Simulation summary

1. a-In-Ga-O (cation ratio In:Ga = 2:1), In atom (bonded to 5 O; 2.29 Å from the defect) at an O vacancy (charge +2; the missing O was bonded to 4 In; nearest metals In at 2.2 Å, In at 2.3 Å, In at 2.3 Å, In at 2.5 Å and In at 3.6 Å): HSE06 on r2SCAN geometries (remark: such values missed their lab check, which had only other elements; a learned potential made the glass) C_Q (e²qQ/h) of ¹¹⁵In 114 MHz